{"compound": "zinc-blende AlP", "space_group": "F-43m", "system": "interstitial N", "method": "HSE06", "remark": "a lower state may be missing; a charge may not be stable; this method missed its lab check", "(+1/+2) CTL above the VBM [eV]": 0.25, "(+1/+2) CTL below the CBM [eV]": 2.04, "(0/+1) CTL above the VBM [eV]": 0.46, "(0/+1) CTL below the CBM [eV]": 1.82}